Calculated properties

[r2SCAN] Ti_i near the SiO₂/Si(001) interface in model 2, 1.0 Å into the Si from interface 1, bonded to 3 O + 1 Si at charge +2, bonded to 3 O + 1 Si at charge -1, Fermi level at the VBM of Si, against hcp Ti (remark: one site in one model; not converged with the cell's size; not checked against measurements): defect formation energy E_f for q = +2 = 0.32 eV
[PBEsol + non-self-consistent spin-orbit coupling on rescaled r²SCAN geometries] Re (rhenium) (#194), isolated 2.95 nm thick (101̄1) slab, 28 atomic layers thick, both Re surface layers 0.35 Å above the subsurface layer as cut, current in the [12̄10] direction at 300 K (remark: not checked against measurements): ballistic conductance per unit width G/W = 29.7 G₀/nm, area-normalized ballistic conductance = 0.784 ×10¹⁵ S/m², ballistic G/A as a fraction of the bulk value = 0.806, σ/σ_bulk (same constant τ) = 0.578